the La5NS4 (100) surface in R-3m (film 13.6 angstroms in thickness) was studied in DFT (r2SCAN), where its average DOS within approximately ±0.2 eV of the Fermi level equals 0.507 states/eV per atom.
Within hybrid DFT (HSE06), the (110) facet of calcium scandium hafnium nitride (CaScHf2N4) in Imma (film 9.1 angstroms in thickness) is found to have an average DOS within approximately ±0.2 eV of the Fermi level of 0.122 states/eV per atom.
Co5Ni in P-62m was studied in DFT (PBEsol), where its average DOS within approximately ±0.2 eV of the Fermi level equals 0.838 states/eV per atom, its spin polarisation near the Fermi level equals -62.33 %, its isotropic shear modulus μ (Hill approximation) equals 120.0 GPa, its modulus of elasticity (Hill average) equals 309.4 GPa, its C11 equals 409.1 GPa and its C12 equals 184.7 GPa.
The (100) facet of ruthenium oxide (RuO2) in C2/m (film 20.7 angstroms in thickness) was studied in rev-vdW-DF2, where its average DOS within approximately ±0.2 eV of the Fermi level equals 0.598 states/eV per atom.
A 2D sheet of MoReS3Te in Pmn21 (N = 4 layers) was studied in vdW-DF-cx (remark: doubtful: the differences between the cells may be largely numerical noise or rounding), where its average DOS within approximately ±0.2 eV of the Fermi level equals 0.627 states/eV per atom.
Within DFT (r2SCAN), zirconium titanium bismuth antimonide (Zr2Ti2BiSb) in I4mm is found to have an average DOS within approximately ±0.2 eV of the Fermi level of 0.622 states/eV per atom.
Within DFT (LDA), Ti4C2PSe in P-6m2 is found to have an average DOS within approximately ±0.2 eV of the Fermi level of 0.419 states/eV per atom.
the D019 Ti3Sn (10-10) surface in P63/mmc (film 5.1 angstroms in thickness) was studied in DFT (PBEsol), where its average DOS within approximately ±0.2 eV of the Fermi level equals 1.902 states/eV per atom.
the intermetallic Ti7Rh (100) surface in Immm (film 6.1 angstroms in thickness) was studied in DFT (r2SCAN), where its average DOS within approximately ±0.2 eV of the Fermi level equals 1.450 states/eV per atom.
Within optB86b-vdW, a film, in (110) orientation, of intermetallic W2PtPd3 (around 9 Å in thickness, indices relative to the ordered structure's axes, outermost Pd exchanged for Ag) is found to have an average DOS within approximately ±0.2 eV of the Fermi level of 0.608 states/eV per atom.
Within r2SCAN+SOC, the (010) facet of ruthenium bismuth arsenide (RuBiAs) in P21/c (film 12.9 angstroms in thickness) is found to have an average DOS within approximately ±0.2 eV of the Fermi level of 0.483 states/eV per atom.
Within DFT (r2SCAN), the (110) surface of NbW3 in Fm-3m (6.7 Å film) is found to have an average DOS within approximately ±0.2 eV of the Fermi level of 0.973 states/eV per atom.